Benchmark for WCl6 (P-3m1)

Density: calculated: r²SCAN+rVV10 3.74 g/cm³ | lab: 3.52 g/cm³